rev-vdW-DF2 predicts that monoclinic cesium rubidium copper phosphide Cs₃RbCu₂P₂ [Pm] has a hole effective mass mh* harmonically averaged over directions of 1.032 m₀.

r²SCAN+D3(BJ)-ATM gives CsKLiInCl6 [P3m1] a hole effective mass mh* harmonically averaged over directions of 1.720 m₀ and a highest Γ-point phonon frequency of the simulation cell of 353.2 cm^-1.

DFT-LDA gives cubic barium zirconium palladium oxide Ba₂ZrPdO₆ [Fm3̄m] (remark: doubtful) a hole effective mass mh* harmonically averaged over directions of 2.294 m₀.

r²SCAN predicts that SrCO3 [R3m] has a hole effective mass mh* harmonically averaged over directions of 1.870 m₀.

WC predicts that monoclinic barium strontium tin telluride BaSrSn₂Te₄ [P2/m] has a hole effective mass mh* harmonically averaged over directions of 0.263 m₀.

GGA-PBEsol predicts that monoclinic Mg₂Sn₂Se₃Te [Cm] (remark: doubtful: the gap is so narrow that the bands may be inverted) has a hole effective mass mh* harmonically averaged over directions of 0.238 m₀.

PBEsol+U predicts that monoclinic silver zinc aluminum telluride AgZnAlTe₃ [Cm] (remark: doubtful) has a hole effective mass mh* harmonically averaged over directions of 0.605 m₀.

PBEsol+D3(BJ) predicts that hexagonal YTeF [P6₃mc] has a hole effective mass mh* harmonically averaged over directions of 0.574 m₀, a G_VRH of 22.21 GPa, a modulus of elasticity (Hill average) of 60.00 GPa, an elastic stiffness coefficient c11 of 104.8 GPa and an elastic stiffness coefficient c12 of 47.62 GPa.

MS1 predicts that monoclinic NaAlSnTe₂Se₂ [C2] (remark: doubtful) has a hole effective mass mh* harmonically averaged over directions of 1.567 m₀.

r²SCAN predicts that triclinic Zn₂SnSiSb₂P₂ [P1] has a hole effective mass mh* harmonically averaged over directions of 0.179 m₀, a highest Γ-point phonon frequency of the simulation cell of 436.3 cm^-1 and a ΔH_mix relative to Zn₂SnSiP₄ (I4̄) and Zn₂SnSiSb₄ (I4̄) of 32.85 meV per atom.

r²SCAN predicts that Ba2TlInSb2 [Cm] has a hole effective mass mh* harmonically averaged over directions of 0.376 m₀, a G_VRH of 17.94 GPa, a modulus of elasticity (Hill average) of 44.97 GPa, a highest Γ-point phonon frequency of the simulation cell of 131.5 cm^-1, a ΔH_mix relative to BaTlSb (P63mc) and BaInSb (P63mc) of 1.560 meV per atom and a polycrystalline Poisson's ratio ν (Hill average) of 0.254.

HLE17 gives tetragonal rubidium strontium antimonide RbSrSb [P4/nmm] a hole effective mass mh* harmonically averaged over directions of 1.344 m₀.